one added water molecule (whole or as two hydroxyls) in amorphous Ga-Zn oxide (Ga:Zn = 1:1), at a site beside a void where it rests at charge 0 as two hydroxyls, with O bonded to Ga at 1.85 Å, Zn at 1.99 Å, Zn at 2.49 Å, and O bonded to Ga at 1.98 Å, Zn at 2.01 Å, Zn at 2.09 Å, Fermi level at the conduction band minimum, against water vapour by DD-PBE0 (remark: a learned potential made the glass; not checked against measurements, and a related check on crystals missed; without dispersion; one site in one model; includes a lasting rearrangement of the glass) -> formation energy (charge 0) -0.85 eV
hydrolytic scission of the Si–O linkage of Si(NH2)2(OH)-OSiH3, a molecular model of silicon oxynitride, facilitated by H3PO4 in aqueous medium, 3 additional explicit water molecules, 1 M etchant, associative mechanism by ωB97M-V/SMD//B3LYP-D4 (remark: this method missed its lab check; the change with temperature is unreliable; probably overstates the barrier, as another protonated group would leave first) -> Gibbs energy barrier at 80 °C (largest rise from the reactants or any minimum reached first) 52.4 kJ/mol, log10 of the Eyring rate per bond in s⁻¹ (80 °C, 1 mol/L of etchant) 5.1, Gibbs energy barrier at 160 °C (largest rise from the reactants or any minimum reached first) 54.6 kJ/mol, log10 of the Eyring rate per bond in s⁻¹ (160 °C, 1 mol/L of etchant) 6.4
cyclo-CCHCHCHCHCH_ads at the N/Ti-terminated TiN(100) surface by rev-vdW-DF2 -> shortest bond from adsorbate C to surface Ti 2.18 Å, longest C-C bond length within the adsorbate 1.41 Å
an isolated pair of neutral Sb and Te atoms, lowest electronic state found, spin-unrestricted by scalar-relativistic r2SCAN -> expectation value of S² (1.4 Å apart) 0.76, expectation value of S² (1.5 Å apart) 0.76, expectation value of S² (1.6 Å apart) 0.76, expectation value of S² (1.8 Å apart) 0.76, expectation value of S² (2 Å apart) 0.76, expectation value of S² (2.2 Å apart) 0.76